Computed values

formula  space group  system  functional  RPA adsorption energy of S [eV]
Rh3Pb2S2  R-3m  (0001) surface, sites: 1  RPA, on RPBE's structures  -0.95